{"compound": "gaseous Ga(allyl)Me2", "system": "name: (allyl)dimethylgallium", "method": "binary-encounter-Bethe (BEB) theory on Hartree-Fock orbitals with an ωB97M-V threshold", "remark": "not checked against measurements", "total electron-impact ionization cross section at 10 eV [Å²]": 0.327, "total electron-impact ionization cross section at 12 eV [Å²]": 0.976, "total electron-impact ionization cross section at 15 eV [Å²]": 2.36, "total electron-impact ionization cross section at 20 eV [Å²]": 6.05, "total electron-impact ionization cross section at 30 eV [Å²]": 11.2, "total electron-impact ionization cross section at 50 eV [Å²]": 15.6}
{"compound": "zinc blende SiGe", "space_group": "F4̄3m", "system": "vacancy-F pair (V_Ge–Fᵢ), an ordered alloy, charge -1, spin 1, about Cs symmetry, nucleus: Si with 4 Ge at 2.40 Å, 6.09 Å from the atom with the most spin, mean of 2 alike", "method": "DFT-HSE06", "net spin on the atom (in its Voronoi cell) [electrons]": 0.015, "net s spin on the atom (in its PAW sphere) [electrons]": 0.002, "net p spin on the atom (in its PAW sphere) [electrons]": 0.005}